Calculated properties

According to DFT-HSE06, Al3BC3 [P6_3/mmc] has a magnetic moment per atom of 0.00 μ_B/atom.
According to r2SCAN+rVV10, La4YTe7 [Cm] has a magnetic moment per atom of 0.00 μ_B/atom.
At the r2SCAN+rVV10 level, La3BiO [Pm-3m] shows a magnetic moment per atom of 0.00 μ_B/atom.
According to DFT-r2SCAN, MgBi2Te4 [R-3m] has a magnetic moment per atom of 0.00 μ_B/atom.
At the DFT-r2SCAN level, Ni5Mg4Sb4 [R3m] shows a magnetic moment per atom of 0.00 μ_B/atom.
At the DFT-r2SCAN level, RuNbB [Pmma] shows a magnetic moment per atom of 0.00 μ_B/atom.
At the DFT-r2SCAN level, Al8Fe3 [C2/c] shows a magnetic moment per atom of 0.00 μ_B/atom.
At the HSE06+D3 level, Ga2MgTe2S2 [R-3m] shows a magnetic moment per atom of 0.00 μ_B/atom.